{"formula": "reaction in water in which H2O2, acting with HF, oxidizes the Si–Ge bond of SiH2(OH)-GeH3 (a molecular model of SiGe)", "case": "1 mol dm⁻³ preassociated etchant, 3 further water molecules treated explicitly, oxidation in more than one elementary step", "xc": "ωB97M-V/C-PCM//B3LYP-D4", "remark": "this method missed its lab check; ωB97M-V's barriers for Ge and SiGe are far above those from measured etch rates", "Gibbs energy barrier at 25 °C (largest rise from the reactants or any minimum reached first) [kJ/mol]": 90.7, "log10 of the Eyring rate per bond in s⁻¹ (25 °C, 1 mol/L of preassociated etchant)": -3.1}
{"formula": "SiCl4* → SiCl3* + Cl* on the Ni-terminated δ-Ni2Si(100) surface (b < a < c setting) with 7.6 O/nm² preadsorbed", "case": "1.05 nm² of surface per periodic cell", "xc": "harmonic transition-state theory on r2SCAN+rVV10//rev-vdW-DF2", "remark": "the same calculation in rev-vdW-DF2 missed its lab check on clean surfaces' barriers; the layer has a lower arrangement that the search missed; the surface itself rearranges; counts from the reactant's rearranged layer; may include a further rebuilding of the surface; any barrier to entering the layer is left out", "log10 of the reaction probability per collision from the gas (300 °C, if the layer doesn't block it)": -2.7}
{"formula": "aqueous H2SO5 oxidation of the Ge–H bond in the SiGe model cluster Ge(SiH3)3–H", "case": "3 extra waters included explicitly, relative to the preassociated etchant at 1 M, single-step oxidation path", "xc": "ωB97M-V/SMD//B3LYP-D4", "remark": "this method missed its lab check; probably too high, as this functional overestimates saddles with a long O-O bond", "electronic energy of the transition state relative to the separated reactants (Ge-O forms, H-O forms, Ge-H breaks, O-O breaks and 2 H transfers) [kJ/mol]": 85.4}
{"formula": "H diffusion along the coincidence interface of Rh(111) with bcc Ta(110)", "case": "matched at 6:5 surface cells, rotated by 19.5°, Ta strained by -0.4% and -2.4%", "xc": "r²SCAN", "remark": "this method missed its lab check; an idealized interface; metastable, as the host can rebuild around the defect; the defect probably lies lower away from the interface", "activation energy including any defect formation (along [-101]) [eV]": 0.45, "activation energy including any defect formation (along [1-21]) [eV]": 0.45, "activation energy in the easiest direction minus the bulk's [eV]": 0.08, "activation energy in the easiest direction minus the bulk's, plus the segregation energy [eV]": -0.07}
{"formula": "gaseous MoO2F", "case": "name: fluorodioxomolybdenum", "xc": "G0W0@ωB97X-D3(BJ)//ωB97X-D3(BJ)", "remark": "not checked against measurements", "binding energy of occupied level 7 (counted from the highest, with levels of like energy grouped) [eV]": 15.0, "binding energy of occupied level 8 (counted from the highest, with levels of like energy grouped) [eV]": 15.9, "binding energy of occupied level 9 (counted from the highest, with levels of like energy grouped) [eV]": 16.2, "binding energy of occupied level 10 (counted from the highest, with levels of like energy grouped) [eV]": 16.9, "binding energy of occupied level 11 (counted from the highest, with levels of like energy grouped) [eV]": 28.9, "binding energy of occupied level 12 (counted from the highest, with levels of like energy grouped) [eV]": 36.5}
{"formula": "an intermediate of the gas-phase addition CrO2Cl2 + BCl3 → CrO(BCl2O)Cl3", "case": "singlet, with both the old and the new bonds", "xc": "r2SCAN-D4//ωB97X-D3(BJ)", "remark": "not checked against measurements", "enthalpy at 298 K relative to the separated reactants [kJ/mol]": 38.5}
{"formula": "gas-phase dissociative electron attachment e⁻ + NbF4(NEtMe) → NbF4⁻ + NEtMe", "xc": "r2SCAN-D4//ωB97X-D3(BJ)", "remark": "not checked against measurements", "thermochemical threshold energy at 0 K [eV]": 1.74}
{"formula": "a-Ga-Zn-O (cation ratio Ga:Zn = 1:2)", "case": "H atom (of a hydroxyl; nearest O at 0.979 and 1.85 Å; its O has Ga at 1.90 Å (which has 4 O), Ga at 2.24 Å (5 O), Zn at 2.28 Å (4 O)) at interstitial H (charge +1; as a hydroxyl; nearest metals Ga at 2.4 Å, Zn at 2.5 Å, Zn at 2.5 Å, Zn at 2.7 Å and Zn at 2.7 Å)", "xc": "LAK on r2SCAN geometries", "remark": "such values missed their lab check, which had only other elements; a learned potential made the glass; includes a lasting rearrangement of the glass", "quadrupole coupling C_Q of ²H [MHz]": 0.246, "field-gradient asymmetry η": 0.07}
{"formula": "the aqueous cleavage of the Sn-O bond of Sn(OH)3-OIn(OH)2(H2O) (a cluster model of an oxide of In, Ga, Zn or Sn, such as IGZO or ITO) by HF with H3O⁺", "case": "3 further explicit waters, etchant at 1 mol/L, its parts already together, a path on which the metal first binds the new group", "xc": "ωB97M-V/C-PCM//B3LYP-D4", "remark": "this method missed its lab check; in ωB97M-V/SMD it lies below a neighboring minimum, so is no barrier from that side; includes the metal's uptake of water; the metal may hold too few waters; forms with a further bridge, which can be much lower, were left out", "Gibbs energy of the second transition state relative to the separated reactants (2 H transfers, 25 °C) [kJ/mol]": -145.5}
{"formula": "surface-hydroxylated m-HfO2(-111) (2.3 OH_t and 2.3 OH_br per nm²)", "case": "Ta atom (in C16H40N4Ta; bonded to 4 N, and to O of the surface) of reacted Ta(NtBu)(NEt2)3 (turned into C16H40N4Ta (with H from the slab, on O)), surface concentration Γ = 0.57 nm⁻²", "xc": "HSE06 ΔSCF on r2SCAN+rVV10 geometries", "remark": "not checked against measurements; other products may be lower; less sure for a transition metal in a compound", "core-level Ta 4f7/2 binding-energy shift (relative to Ta bonded to 4 N in gaseous Ta(NtBu)(NEt2)3) [eV]": 0.44}
{"formula": "gaseous cyclohexanone", "xc": "binary-encounter-Bethe (BEB) theory on G0W0 levels//ωB97X-D3(BJ)", "remark": "not checked against measurements", "electron energy at the peak of the ionization cross section [eV]": 78}
{"formula": "Si–C bond cleavage in the SiC or SiCO cluster model Si(OH)3-CH2SiH3 by HF2⁻ in aqueous solution", "case": "extra explicit waters: 3, etchant: 1 M, mechanism: associative", "xc": "DLPNO-CCSD(T)/CBS//B3LYP-D4 plus ωB97M-V/SMD solvation", "remark": "this method missed its lab check", "Gibbs energy of the reactant complex relative to the separated reactants (25 °C) [kJ/mol]": 13.9}
{"formula": "diffusion of the interstitial H along the coincidence interface of Si-terminated NiSi2(111) with O-terminated α-quartz SiO2(0001)", "case": "7:4 supercell match, relative rotation 19.1°, with the strain (2.4% and 2.4%) applied to SiO2", "xc": "r²SCAN", "remark": "this method missed its lab check; an idealized interface; may depend on the cell's width; some host atoms leave their sites in the lowest form", "segregation energy from the same defect in bulk NiSi2 (negative if bound) [eV]": -2.07}
{"formula": "Si dangling bond (backed by three C) with added NH2 near the interface of nitrided SiO2 on the polar faces of 4H-SiC", "case": "4H-SiC (0001) Si-face/SiO2 after nitridation, interface 1, 0.7 Å into the 4H-SiC", "xc": "r²SCAN", "remark": "one site in one model; the site was built around H, so may be tight; a lower structure may be missing; its depth differs with its charge; not checked against measurements", "binding energy (positive if bound) relative to a free NH2 radical (charge 0 before and after) [eV]": 4.52, "binding energy (positive if bound) relative to a free NH2 radical (Fermi level at the VBM of 4H-SiC) [eV]": 3.46, "binding energy (positive if bound) relative to a free NH2 radical (Fermi level at mid-gap of 4H-SiC) [eV]": 4.52, "binding energy (positive if bound) relative to a free NH2 radical (Fermi level at the CBM of 4H-SiC) [eV]": 4.36}
{"formula": "a 5-atom In cluster on bare TaC(100)", "case": "unreacted with the surface", "xc": "RPBE", "remark": "the same calculation in r2SCAN+rVV10 missed its lab check", "energy of the heaped or upright form less the flat-lying form [eV]": 0.22}
{"formula": "gas-phase ion-pair formation e⁻ + La(NH2)(NEtMe)2 → La(NEtMe)2⁺ (rearranged) + NH2⁻ + e⁻", "xc": "B2GP-PLYP-D3(BJ)//ωB97X-D3(BJ)", "remark": "not checked against measurements", "thermochemical threshold energy at 0 K [eV]": 7.76}
{"formula": "amorphous Ga-Zn oxide (Ga:Zn = 1:1)", "case": "Ga atom (bonded to 4 O; 3.61 Å from the defect) at an O vacancy (charge +2; the missing O was bonded to 2 Ga and 1 Zn; nearest metals Ga at 2.0 Å, Ga at 2.1 Å, Zn at 2.5 Å, Ga at 3.3 Å and Ga at 3.4 Å)", "xc": "HSE06 on r2SCAN geometries", "remark": "such values missed their lab check; a learned potential made the glass", "quadrupole coupling C_Q of ⁷¹Ga [MHz]": 23.5}
{"formula": "ordered Hf0.5Zr0.5O2", "sg": "#7", "case": "Rh_{Hf} defect, spin-polarized, total moment 1 μB at charge state -2 and 0 μB at charge state -3, not the lowest-energy structure but a metastable one at charge state -3", "xc": "HSE", "transition level above valence band (-2/-3) [eV]": 4.61, "transition level below conduction band (-2/-3) [eV]": 1.01}
{"formula": "amorphous Ga2O3 (a-Ga2O3)", "case": "O atom (bonded to 3 Ga; 3.04 Å from the defect) at interstitial H (charge -1; as H on metal; nearest metals Ga at 1.6 Å, Ga at 1.8 Å, Ga at 2.8 Å, Ga at 2.8 Å and Ga at 3.0 Å)", "xc": "HSE06 on r2SCAN geometries", "remark": "such values missed their lab check; a learned potential made the glass; usually not the lowest form at this charge; includes a lasting rearrangement of the glass", "quadrupole coupling C_Q of ¹⁷O [MHz]": 5.03}
{"formula": "3C-silicon carbide", "sg": "#216", "case": "K_{i} defect, minimum-energy geometry along the jump path", "xc": "HSE", "remark": "not checked against measurements", "lowest principal value of the elastic dipole (positive if it expands the crystal) (charge +1, Fermi level at the valence band top) [eV]": 11.2, "middle principal value of the elastic dipole (positive if it expands the crystal) (charge +1, Fermi level at the valence band top) [eV]": 11.2, "highest principal value of the elastic dipole (positive if it expands the crystal) (charge +1, Fermi level at the valence band top) [eV]": 62.5}
{"formula": "aqueous Sc-N scission with HCl as the etching species (ScF2(H2O)-NHSc(OH)2(H2O) cluster for ScN)", "case": "1 M pre-complexed etchant, +3 explicit H2O, new metal-ligand bond forms first", "xc": "PBE0-D3(BJ)/SMD//B3LYP-D4", "remark": "this method missed its lab check; the metal has fewer neighbors than in many solids, so may react far more easily than its film; the metal may hold too few waters; ωB97M-V's barriers on metals are below measured ones; forms with a further bridge, which can be much lower, were left out", "Gibbs energy barrier at 25 °C (largest rise from the reactants or any minimum reached first) [kJ/mol]": 50.1, "log10 of the Eyring rate per bond in s⁻¹ (25 °C, 1 mol/L of preassociated etchant)": 4.0}
{"formula": "α-cristobalite SiO2(101) with 4.9 single silanols per nm²", "case": "band of the rock of CH3 bonded to N (mixed with the antisymmetric N-C stretch of CH3 bonded to N; the 4th highest in wavenumber of 4 such; 4 modes per cell) at the reacting site after the step O-H* + SiMe2(NMe2)2 → O-SiMe(NMe2)2* + CH4, 1.6 nm² cell", "xc": "r2SCAN+rVV10", "remark": "the product may have lower forms", "share of the named motion in the band [%]": 73}
{"formula": "niobium carbide (NbC)", "sg": "#225", "case": "vacancy-assisted Ni migration, C-site substitutional–vacancy pair, vacancy also on the C site", "xc": "RPBE on r2SCAN geometries", "remark": "not checked against measurements; the ideal crystal is unstable in this method", "solute-vacancy binding energy (positive if they attract) [eV]": -0.04}
{"formula": "B interstitial in an Ru(0001)/amorphous Al2O3/Ru(0001) stack", "case": "1.5 Å from the terminating plane of the electrode at interface 1, density per area 10.5×10¹³ cm⁻²", "xc": "HSE", "remark": "one site in one model; run without spin; only its sign was checked against measurements", "shift of the electron barrier (positive if the effective work function rises) [eV]": 0.00}